Simulation summary

Formula  Case  Functional  Remark  s-orbital spin population in the atom's PAW sphere [electrons]  Spin-up minus spin-down p occupancy of the atom's PAW sphere [electrons]  Atomic d spin population ρd within the PAW radius [electrons]
amorphous InGaZnO4 (cooled at 3 K/ps)  Zn atom (neighbours O at 1.95, 1.95, 1.96 and 2.00 Å; nearest metal In at 3.00 Å; 4.76 Å from the defect) at an O vacancy (charge +1; the missing O was bonded to 2 Ga and 1 Zn; nearest metals Ga at 1.8 Å, Zn at 2.0 Å, Ga at 2.6 Å, Ga at 3.0 Å and Zn at 3.5 Å)  HSE06 on r2SCAN geometries  a learned potential made the glass; this form is never the stable one in HSE06  0.003  0.002  0.002